Calculated properties

## In-doped a-Ti₀.₅₀Si₀.₅₀/Si contact (sample 13, dopant on Si site 1 in the film, coordination 3 Ti + 3 Si)
r²SCAN (VASP, relaxed, spin orbit: False) results
E_seg (bulk → site): -1.15 eV
electron SBH shift: 0.0695 eV
excess volume introduced by the dopant: 5.91 Å^3

## Si₀.₅Ge₀.₅ contacted by amorphous Ti₀.₅₀(Si,Ge)0.50 (sample 2) with Se in place of Ge at site 4 of plane 4 (neighboring atoms: 3 Ge, 1 Si)
r²SCAN (VASP, relaxed) results
E_seg (bulk → site): -0.439 eV
electron SBH shift: -0.319 eV
excess volume introduced by the dopant: 6.47 Å^3

## substitutional B on Si site 1 (1 Ge and 3 Si neighbors) in layer 2 of the a-Ti₀.₅₀(Si,Ge)0.50/Si₀.₅Ge₀.₅ interface (sample 13)
PET-MAD (a learned potential, unrelaxed) results
E_seg (bulk → site): 0.139 eV

## Sb_Si at the a-Ti₀.₆₂(Si,Ge)0.38/Si₀.₅Ge₀.₅ contact (sample 2, plane 2, site 3, neighbors: 1 Ti, 2 Ge, 2 Si)
HSE06 + SOC results
E_seg (bulk → site): -1.64 eV
electron SBH shift: -0.0148 eV

## As_Si at the a-Ti₀.₅₀Si₀.₅₀/Si contact (sample 7, plane 1, site 3, neighbours: 4 Ti, 2 Si)
HSE06 + SOC results
E_seg (bulk → site): -1.29 eV
electron SBH shift: -0.0376 eV

## Sb-doped a-Ti₀.₅₀Si₀.₅₀/Si contact (sample 20, dopant on Si site 1 in the film, coordination 2 Ti + 4 Si)
PET-MAD (a learned potential, unrelaxed) results
E_seg (bulk → site): -0.108 eV

## B-doped a-Ti₀.₅₀Si₀.₅₀/Si contact (sample 3, dopant on Si site 5 in the film, coordination 8 Ti + 1 Si)
PET-MAD (a learned potential, unrelaxed) results
E_seg (bulk → site): -0.181 eV

## sulfur incorporated interstitially in an amorphous Ti₀.₆₂(Si,Ge)0.38 film contacting Si₀.₅Ge₀.₅ (site 3 of sample 1, with 2 titanium, 3 germanium and 1 silicon neighbors)
PET-MAD (a learned potential, unrelaxed) results
E_seg (bulk → site): -0.612 eV

## P_Si at the a-Ti₀.₃₃(Si,Ge)0.67/Si₀.₅Ge₀.₅ contact (sample 4, plane 1, site 3, neighbors: 2 Ti, 2 Ge, 2 Si)
r²SCAN (VASP, relaxed, force limit: 0.01) results
E_seg (bulk → site): -0.52 eV
electron SBH shift: -0.049 eV
excess volume introduced by the dopant: -2.31 Å^3

## substitutional Ga on Si site 2 (2 Ge and 2 Si neighbors) in layer 3 of the a-Ti₀.₅₀(Si,Ge)0.50/Si₀.₅Ge₀.₅ interface (sample 12)
r²SCAN (our DFT code, unrelaxed) results
E_seg (bulk → site): -0.0698 eV
electron SBH shift: 0.587 eV

## Ge-site As impurity in the amorphous overlayer of Ti₀.₃₃(Si,Ge)0.67/Si₀.₅Ge₀.₅ contact sample #2 (site #5, neighbors Ti ×5, Ge ×1, Si ×1)
r²SCAN (our DFT code, unrelaxed) results
E_seg (bulk → site): -0.982 eV
electron SBH shift: -0.0719 eV

## substitutional C on Si site 2 (2 Ge and 2 Si neighbors) in layer 4 of the a-Ti₀.₆₂(Si,Ge)0.38/Si₀.₅Ge₀.₅ interface (sample 1)
HSE06 + SOC results
E_seg (bulk → site): -0.167 eV
electron SBH shift: 0.0515 eV

## Sn-doped a-Ti₀.₅₀Si₀.₅₀/Si contact (sample 23, dopant on Si site 3 in the film, coordination 5 Ti + 2 Si)
r²SCAN (VASP, relaxed, k points: 4, spin orbit: False) results
E_seg (bulk → site): -0.418 eV
electron SBH shift: -0.037 eV
excess volume introduced by the dopant: 4.35 Å^3

## In_Si at the a-Ti₀.₅₀(Si,Ge)0.50/Si₀.₅Ge₀.₅ contact (sample 17, plane 1, site 1, neighbors: 1 Ti, 1 Ge, 3 Si)
HSE06 + SOC results
E_seg (bulk → site): -1.02 eV
electron SBH shift: 0.152 eV

## S_i in the a-Ti₀.₅₀Si₀.₅₀ layer of a contact to Si (site 1, coordination 2 Ti + 3 Si, sample 23)
r²SCAN (VASP, relaxed) results
E_seg (bulk → site): -3.57 eV
electron SBH shift: -0.0547 eV
excess volume introduced by the dopant: 4.51 Å^3

## substitutional Al on Si site 1 (1 Ge and 3 Si neighbors) in layer 5 of the a-Ti₀.₃₃(Si,Ge)0.67/Si₀.₅Ge₀.₅ interface (sample 4)
r²SCAN (our DFT code, on VASP's structure, k points: 4) results
E_seg (bulk → site): -0.201 eV
electron SBH shift: 0.863 eV